First-principles data

compound	system	method	remark	result
cyclo[CCHCHCHCHCH]* → cyclo[CCCHCHCHCH]* + H* on Mo(321)	-	harmonic transition-state theory on r²SCAN+rVV10//rev-vdW-DF2	the same calculation in rev-vdW-DF2 missed its lab check on barriers	log10 kf(200 °C) in s⁻¹ 8.9; log10 kf(300 °C) in s⁻¹ 9.7; log10 kf(400 °C) in s⁻¹ 10.3; log10(k_rev/s⁻¹) at 300 °C, per site at unit coverages 2.6
scission of surface-bound CHCC into surface-bound CH and C2 on Cu(111)	-	harmonic transition-state theory on optB88-vdW//rev-vdW-DF2	the same calculation in rev-vdW-DF2 missed its lab check on barriers	log10 kf(200 °C) in s⁻¹ -5.9; log10 kf(300 °C) in s⁻¹ -2.6; log10 kf(400 °C) in s⁻¹ -0.3; log10(k_rev/s⁻¹) at 300 °C, per site at unit coverages 6.7
reaction Ru(cyclo[C(CH(CH3)2)CHCHC(CH2)CHCH])* → Ru* + cyclo[C(CH(CH3)2)CHCHC(CH2)CHCH]* on Ru(0001)	-	harmonic transition-state theory on optB88-vdW//rev-vdW-DF2	the same calculation in rev-vdW-DF2 missed its lab check on barriers	log10 kf(200 °C) in s⁻¹ 9.4; log10 kf(300 °C) in s⁻¹ 10.0; log10 kf(400 °C) in s⁻¹ 10.4; log10(k_rev/s⁻¹) at 300 °C, per site at unit coverages 7.0
the reaction SiC* → C* + Si* on Al/Rh-terminated RhAl(110)	-	harmonic transition-state theory on r²SCAN+rVV10//rev-vdW-DF2	the same calculation in rev-vdW-DF2 missed its lab check on barriers; the saddle has no imaginary mode on a rigid slab	log10 kf(200 °C) in s⁻¹ 4.4; log10 kf(300 °C) in s⁻¹ 5.9; log10 kf(400 °C) in s⁻¹ 6.9; log10(k_rev/s⁻¹) at 300 °C, per site at unit coverages 8.8
dissociation step *Ir(CO)3 → *Ir(CO)2 + *CO on the (110) facet of IrAl terminated by both Al and Ir	-	harmonic transition-state theory on RPBE//rev-vdW-DF2	-	log10 kf(200 °C) in s⁻¹ 11.6; log10 kf(300 °C) in s⁻¹ 11.8; log10 kf(400 °C) in s⁻¹ 12.0; log10(k_rev/s⁻¹) at 300 °C, per site at unit coverages 5.1
reaction W(Cp)* + O* → W(cyclo[CCHCHCHCH])* + OH* on W(110)	-	harmonic transition-state theory on RPBE//rev-vdW-DF2	-	log10(kf/s⁻¹) at 200 °C, per site at unit coverages -4.8; log10(kf/s⁻¹) at 300 °C, per site at unit coverages -1.9; log10(kf/s⁻¹) at 400 °C, per site at unit coverages 0.2; log10(k_rev/s⁻¹) at 300 °C, per site at unit coverages 12.2
dissociation of cyclo[CH2CH2CH2CHCH2CH2CHCH]* into COD* and H* on the Ir(211) surface	cod: 1,5-cyclooctadiene	harmonic transition-state theory on optB88-vdW//rev-vdW-DF2	the same calculation in rev-vdW-DF2 missed its lab check on barriers	log10 kf(200 °C) in s⁻¹ 10.7; log10 kf(300 °C) in s⁻¹ 11.1; log10 kf(400 °C) in s⁻¹ 11.4; log10(k_rev/s⁻¹) at 300 °C, per site at unit coverages 4.3
elementary step CHCHCHCHCHC* + O* → CCHCHCHCHC* + OH* on Rh(111)	-	harmonic transition-state theory on RPBE//rev-vdW-DF2	-	log10(kf/s⁻¹) at 200 °C, per site at unit coverages -0.1; log10(kf/s⁻¹) at 300 °C, per site at unit coverages 2.3; log10(kf/s⁻¹) at 400 °C, per site at unit coverages 3.9; log10(k_rev/s⁻¹) at 300 °C, per site at unit coverages 2.7
dissociation of adsorbed CHC into C2* and H* on Si-terminated CoSi2(111)	-	harmonic transition-state theory on optB88-vdW//rev-vdW-DF2	the same calculation in rev-vdW-DF2 missed its lab check on barriers	log10 kf(200 °C) in s⁻¹ -1.1; log10 kf(300 °C) in s⁻¹ 1.4; log10 kf(400 °C) in s⁻¹ 3.2; log10(k_rev/s⁻¹) at 300 °C, per site at unit coverages 4.6
surface reaction cyclo[C(CH2CH3)(SiCl)CHCHCHCH]* → cyclo[C(CH2CH3)(Si)CHCHCHCH]* + Cl* on a CsCl-type RuSi(110) surface terminated by both Ru and Si	-	harmonic transition-state theory on RPBE//rev-vdW-DF2	-	log10 kf(200 °C) in s⁻¹ 3.6; log10 kf(300 °C) in s⁻¹ 5.2; log10 kf(400 °C) in s⁻¹ 6.3; log10(k_rev/s⁻¹) at 300 °C, per site at unit coverages 12.0
reaction SiFN(CH3)2(a) → SiN(CH3)2(a) + F(a) on RhSi(011) in the MnP structure with Si termination (axes b < a < c)	-	harmonic transition-state theory on r²SCAN+rVV10//rev-vdW-DF2	the same calculation in rev-vdW-DF2 missed its lab check on barriers	log10 kf(200 °C) in s⁻¹ 3.7; log10 kf(300 °C) in s⁻¹ 5.5; log10 kf(400 °C) in s⁻¹ 6.8; log10(k_rev/s⁻¹) at 300 °C, per site at unit coverages 9.4
dissociation of adsorbed SiBrI2 into adsorbed SiI2 and Br on Si/Ti-terminated C54 TiSi2(131) (a < b < c setting)	-	harmonic transition-state theory on r²SCAN+rVV10//rev-vdW-DF2	the same calculation in rev-vdW-DF2 missed its lab check on barriers	log10 kf(200 °C) in s⁻¹ 10.6; log10 kf(300 °C) in s⁻¹ 10.9; log10 kf(400 °C) in s⁻¹ 11.1; log10(k_rev/s⁻¹) at 300 °C, per site at unit coverages 6.8
reaction H2O* + O* → 2 OH* on Si-terminated tetragonal MoSi2(112) precovered with 14.5 O per nm²	1.24 nm² cell	harmonic transition-state theory on r²SCAN+rVV10//rev-vdW-DF2	the same calculation in rev-vdW-DF2 missed its lab check on clean surfaces' barriers; the surface itself rearranges; the layer has a lower arrangement that the search missed; the layer rearranges into a lower form than its reference; may include a further rebuilding of the surface	log10(kf/s⁻¹) at 200 °C, per site at unit coverages 12.6; log10(kf/s⁻¹) at 300 °C, per site at unit coverages 12.7; log10(kf/s⁻¹) at 400 °C, per site at unit coverages 12.8
cleavage of silicon from surface-bound SiCH3, with CH3 and Si both staying adsorbed, on θ-CuAl2(001) terminated by aluminum	-	harmonic transition-state theory on RPBE//rev-vdW-DF2	-	log10 kf(200 °C) in s⁻¹ 2.6; log10 kf(300 °C) in s⁻¹ 4.4; log10 kf(400 °C) in s⁻¹ 5.6; log10(k_rev/s⁻¹) at 300 °C, per site at unit coverages 2.8
reaction SiF* → F* + Si* on Ni/Si-terminated NiSi(010) (axes b < a < c)	-	harmonic transition-state theory on optB88-vdW//rev-vdW-DF2	the same calculation in rev-vdW-DF2 missed its lab check on barriers	log10 kf(200 °C) in s⁻¹ 4.4; log10 kf(300 °C) in s⁻¹ 5.8; log10 kf(400 °C) in s⁻¹ 6.8; log10(k_rev/s⁻¹) at 300 °C, per site at unit coverages 6.3
the reaction SiOCH3* → CH3O* + Si* on Si-terminated TaSi2(10-12)	-	harmonic transition-state theory on optB88-vdW//rev-vdW-DF2	the same calculation in rev-vdW-DF2 missed its lab check on barriers	log10 kf(200 °C) in s⁻¹ 3.5; log10 kf(300 °C) in s⁻¹ 5.0; log10 kf(400 °C) in s⁻¹ 6.0; log10(k_rev/s⁻¹) at 300 °C, per site at unit coverages 3.6